Calculated properties

Interstitial O next to interstitial O in monoclinic ZrO2 (P21/c) (charge +1, spin 1/2, about C1 symmetry, nucleus: Zr with 8 O at 2.05 to 2.83 Å, 2.83 Å from the atom with the most spin) was studied in PBEsol on HSE06 geometries (remark: the isotropic part lacks core polarization), where its ⁹¹Zr dipolar hyperfine term T (A∥ = a_iso + 2T) equals -3.12 MHz.